Simulation summary

The (101) surface of MnP-type ZrTe (Pnma) was studied in RPBE, where its RPBE-calculated nitrogen adsorption energy ΔE_N* equals -1.73 eV.
Within r2SCAN+rVV10, ZnPdTi6 (F4_132) is found to have a volume of 16 Å^3/atom.
Within r²SCAN, PtBaO3 (P6_3cm) is found to have a calculated density of 8.15 g/cc, an energy relative to competing phases of -73 meV per atom and an energy of cohesion of 4.99 eV/atom.
Within r²SCAN, Ga7Co8Ge5 (P3m1) is found to have a calculated density of 8.27 g/cc, an energy relative to competing phases of 33 meV per atom, an energy of cohesion of 3.98 eV/atom and an electronic density of states at the Fermi level N(EF) of 0.52 per eV per atom.
Within r²SCAN, Li4CaMg4 (I4/mmm) is found to have a volume of 23 Å^3/atom.
A neutral Te vacancy in Ba3Si2Te2 (P2/c) (Te-rich) was studied in r2SCAN+rVV10, where its formation energy equals 4.4 eV.
V26Nb27YC54 (P-3m1) was studied in GGA-PBEsol, where its magnetic moment per atom equals 0.0 μ_B/atom.
NaBa2ReO6 (Fm-3m) was studied in HSE, where its theoretical energy band gap equals 3.3 eV.
Within HSE, Ag8NbP7N16 (C2) is found to have a volume of 11 Å^3/atom.
Ru3SrO6(131) surface (C2/m) was studied in r²SCAN, where its surface energy per unit area equals 1.0 J/m2.
beta-TiAl2O5 was studied in r²SCAN, where its shear modulus G equals 105 GPa and its elastic modulus equals 268 GPa. Measurements on it find a Young's modulus of 13 GPa.
Sr4Cu(AsO4)3 (I-42d) was studied in HSE, where its theoretical Eg^dir equals 3.30 eV and its theoretical Eg (with SOC) equals 3.25 eV.
monoclinic MoO2 (P2_1/c) was studied in HSE, where its theoretical Eg^dir equals 1.06 eV.
Within r²SCAN, Ta3C2(20-23) surface (P6_3mc) is found to have a surface energy per unit area of 2.9 J/m2.
Within r2SCAN+rVV10, Sn2Cu2Pd (I4/mmm) is found to have a magnetic moment per atom of 0.0 μ_B/atom.
AlPt8 (I4/mmm) was studied in r²SCAN, where its magnetic moment per atom equals 0.0 μ_B/atom.
Within r²SCAN, Lu4ZrN4 (C2/m) is found to have an E_form of -1.8 eV/atom.
Within r²SCAN, SnCaF6(01-12) surface (R-3) (against: CdTe) is found to have a depth of the valence band maximum below the vacuum level in semilocal DFT of 10.67 eV and a χ (semilocal DFT) of 3.98 eV.
TiCs2TeS2 (Cmcm) was studied in r²SCAN, where its theoretical energy band gap equals 1.3 eV.
Within an optimally tuned hybrid with spin-orbit coupling, BiYSr2O6 (P2_1/c) is found to have a theoretical energy band gap of 4.5 eV.
Within a search for hops corrected in HSE06 (with a learned potential, which alone relaxed some or all structures), SiO2 (I4/m) (ion: Cu, by: interstitial, directions: 1) is found to have a copper interstitial migration energy along the most favorable pathway (HSE06) of 1.03 eV.
Within r2SCAN+rVV10, Th2Cs2As3 (R-3m) is found to have a calculated density of 5.70 g/cc, an energy relative to competing phases of 6 meV per atom, an energy of cohesion of 4.48 eV/atom and an electronic density of states at the Fermi level N(EF) of 0.33 per eV per atom.
VO5As (P-1) was studied in derived from HSE06, and from the study of self-trapping (r2SCAN+rVV10, with the carrier's self-interaction removed), with any spin-orbit correction, where its theoretical electron polaron level relative to the valence band maximum, with any spin-orbit correction to Eg equals 2.70 eV.
Ba2LuHfHO5 (P4/mmm) was studied in r²SCAN, where its shear modulus G equals 85 GPa and its elastic modulus equals 211 GPa.